Calculated properties

* Sc3Cu2Ga9 (Immm), neutral Cu vacancy, 42-atom cell, from the pure elements: r²SCAN defect formation energy 0.5 eV
* TiTa3Nb2C3 (P3m1), neutral Nb-on-Ta antisite (site 3 of 3), 36-atom cell, from the pure elements: GGA-PBEsol defect formation energy 0.1 eV
* FrRb₂Br₃ (P-3m1), neutral francium-on-rubidium antisite, 24-atom cell, from the pure elements: r²SCAN defect formation energy 0.2 eV
* Mg₅Sn₂ (C2/c), neutral magnesium-on-tin antisite, 28-atom cell, Mg-rich: DFT-LDA (remark: doubtful: it includes the strain energy of another functional's geometry) defect formation energy 0.2 eV
* In₂Ga₃PAs₄ (Cm), neutral gallium vacancy (next to 2 As and 2 P), 30-atom cell, from the pure elements: DFT-LDA (remark: doubtful: it includes the strain energy of another functional's geometry) defect formation energy 3.5 eV
* YGaO3 (C2/c), neutral Ga-on-Y antisite (site 1 of 2), 40-atom cell, from the pure elements: DFT-LDA (remark: doubtful: it includes the strain energy of another functional's geometry) defect formation energy 5.3 eV
* Pd8AuSn2 (Immm), neutral Pd-on-Sn antisite, 33-atom cell, from the pure elements: HSE (remark: doubtful: it includes the strain energy of another functional's geometry) defect formation energy 3.0 eV
* ordered Mg₀.₅Cd₀.₅S (P3m1), neutral magnesium-on-cadmium antisite (site 1 of 2), 32-atom cell, from the pure elements: r²SCAN defect formation energy -1.7 eV
* hP16-WB₃, neutral nitrogen in an interstitial position, 48-atom cell, B-rich: r2SCAN+SOC (remark: doubtful: it includes the strain energy of another functional's geometry) defect formation energy 4.5 eV
* Ta₇WC₄ (Pm), neutral tantalum vacancy (site 3 of 7), 24-atom cell, from the pure elements: GGA-PBEsol defect formation energy 5.5 eV
* BaRh2Si9 (P-1), neutral Rh vacancy (site 2 of 2), 48-atom cell, from the pure elements: PET-OMAD-S (machine-learned potential) defect formation energy 4.4 eV
* Sc₂HfRu₃ (P4/mmm), neutral scandium vacancy, 24-atom cell, from the pure elements: HSE (remark: doubtful: it includes the strain energy of another functional's geometry) defect formation energy 6.0 eV
* ordered PbS₀.₈Te₀.₂ (Immm), neutral sulfur vacancy (site 2 of 2), 30-atom cell, from the pure elements: r2SCAN+rVV10 defect formation energy 2.6 eV
* TlCdAsBr₆ (P312), neutral bromine self-interstitial, 27-atom cell, from the pure elements: BLYP (remark: doubtful: it includes the strain energy of another functional's geometry) defect formation energy 1.6 eV
* Ta₂MoGe₂Si₄ (C2), neutral silicon vacancy (next to 3 Mo, 5 Si and 2 Ta), 27-atom cell, from the pure elements: r2SCAN-L (remark: doubtful: it includes the strain energy of another functional's geometry) defect formation energy 1.3 eV
* NaAcFeH₆ (P3m1), neutral actinium vacancy, 54-atom cell, from the pure elements: PET-OMat-S (machine-learned potential) defect formation energy 4.4 eV
* LaRhSiN (P4/nmm), neutral lanthanum vacancy, 32-atom cell, from the pure elements: SOGGA (remark: doubtful: it includes the strain energy of another functional's geometry) defect formation energy 5.0 eV
* MnIr8 (I4/mmm), neutral N interstitial, 27-atom cell, Mn-rich: HSE (remark: doubtful: it includes the strain energy of another functional's geometry) defect formation energy 3.1 eV
* Cs₂LiRhCl₆ (P-3m1), neutral lithium-on-chlorine antisite, 30-atom cell, from the pure elements: r2SCAN+D3(BJ) defect formation energy 1.7 eV
* CdZn3Te4 (P-4m2), neutral H interstitial, 32-atom cell, from the pure elements: HSE (remark: doubtful: it includes the strain energy of another functional's geometry) defect formation energy 2.2 eV
* Ga₃PSb₂ (R3), neutral antimony vacancy (site 2 of 2), 24-atom cell, from the pure elements: DFT-LDA (remark: doubtful: it includes the strain energy of another functional's geometry) defect formation energy 2.3 eV
* CdZn₃S₃Te (R3m), neutral cadmium-on-zinc antisite, 32-atom cell, from the pure elements: HSE defect formation energy 0.3 eV
* In3NP2 (P3m1), neutral N vacancy, under +0.8% of biaxial strain in the (0001) plane ({111} on the underlying cubic axes), 24-atom cell, from the pure elements: SevenNet-0 (machine-learned potential) defect formation energy -0.4 eV
* Ti₃Pd₂Al₂ (R-3m), neutral palladium-on-titanium antisite (next to 6 Al, 4 Pd and 4 Ti), 28-atom cell, from the pure elements: PET-OMat-S (machine-learned potential) defect formation energy -1.3 eV
* CuRh₂Sn₂ (Pmma), neutral rhodium vacancy (10-fold site), 30-atom cell, from the pure elements: PET-OMAD-S (machine-learned potential) defect formation energy 0.8 eV
* YRh2NiSi2 (Imma), neutral Y vacancy, 36-atom cell, from the pure elements: r²SCAN defect formation energy 3.7 eV
* Mg₂PdGa₈ (P4/mmm), neutral gallium self-interstitial, 33-atom cell, from the pure elements: r²SCAN defect formation energy 1.2 eV
* Co5PdNi6 (Cmmm), neutral Co vacancy (site 2 of 3), 36-atom cell, from the pure elements: BEEF-vdW (remark: doubtful: it includes the strain energy of another functional's geometry) defect formation energy 1.4 eV
* Ca2GaAl (Cmcm), neutral H interstitial, 32-atom cell, from the pure elements: r2SCAN+D4 defect formation energy -0.4 eV
* Zr2Cu2Si2AsP (P4mm), neutral As vacancy, 32-atom cell, from the pure elements: r2SCAN+SOC (remark: doubtful: it includes the strain energy of another functional's geometry) defect formation energy 2.4 eV
* Rh₇Ni (Fm-3m), neutral rhodium vacancy (next to 2 Ni and 10 Rh), 32-atom cell, Ni-rich: AM05 (remark: doubtful: it includes the strain energy of another functional's geometry) defect formation energy 2.2 eV
* Ag₅Al₇ (P2/m), neutral silver-on-aluminum antisite (next to 2 Ag and 10 Al), 24-atom cell, Al-rich: MACE-MPA-0 (machine-learned potential) defect formation energy 0.1 eV